Task: estimate the rev-vdW-DF2 result for Ti5Ni3 in P4/mmm, tetragonal (remark: doubtful: it includes the strain energy of another functional's geometry).
Answer: formation energy -0.32 eV/atom

Task: estimate the DFT-HSE06 result for LaCoGe6 in P4/mmm, tetragonal.
Answer: volume 19.3 Å³/atom

Q: What does DFT (LDA) give for ZrCo5 in P6/mmm, hexagonal?
A: The magnetic moment is 0.98 μB/atom.

Task: estimate the r2SCAN-L result for Sc4RhNi2Zn in R-3m.
Answer: density of states within about 0.2 eV of the Fermi level 0.640 states/eV per atom

Task: estimate the HISS result for DyIBr in P21/m, monoclinic (in the LaIBr lattice).
Answer: largest spin moment on one atom 4.007 μB

Q: What does SevenNet-l3i5 (machine-learned potential) give for Sn3S5Se in P3m1, trigonal (remark: doubtful: it includes the strain energy of another functional's geometry)?
A: The formation energy is -0.13 eV/atom.

Task: estimate the optPBE-vdW result for Cu2NiAl3 in P4/mmm, tetragonal (in the Ru2NiAl3 lattice).
Answer: reflectance at 589 nm 67.98 %, refractive index at 589 nm 2.727, extinction coefficient at 589 nm 4.492, refractive index at 193 nm 1.012 and extinction coefficient at 193 nm 2.137

Task: estimate the DFT-PBEsol result for Cs2NiF6 in Fm-3m (remark: without LO-TO splitting).
Answer: highest zone-center phonon 625 cm-1

Q: What does MACE-MPA-0 (machine-learned potential) give for MnNi5P in P4/mmm, tetragonal?
A: The formation energy is -0.30 eV/atom.

Q: What does DFT-HSE06 give for BaAlSiF in P4/nmm, tetragonal (remark: doubtful: it includes the strain energy of another functional's geometry)?
A: The formation energy is -1.74 eV/atom.

Task: estimate the DFT-r2SCAN result for Sc3CoPt2 in P4/mmm (at 12 GPa).
Answer: density of states within about 0.2 eV of the Fermi level 0.378 states/eV per atom and spin polarisation near the Fermi level 26.94 %

Q: What does DFT-PBEsol give for TaB3 in R-3m, rhombohedral?
A: The volume is 8.8 Å³/atom.